{"compound": "BiSbS3", "space_group": "P-1", "system": "neutral S-on-Sb antisite, 30-atom cell, from the pure elements", "method": "PBEsol+D3(BJ)", "remark": "doubtful: it includes the strain energy of another functional's geometry", "energy of formation [eV]": 1.39}
{"compound": "orthorhombic Y₃Sc₂InN₆", "space_group": "Pmm2", "system": "point defect In_{Y}⁰ (site 3 of 3), relative to the pure elements, supercell of 24 atoms", "method": "PET-OMAD-S (machine-learned potential)", "energy of formation [eV]": 3.96}